First-principles data

| formula | space group | method | theoretical band gap [eV] |
|---|---|---|---|
| Cd₄Hg₂SeSTe₄ | C222 | SG4 | 0.00 |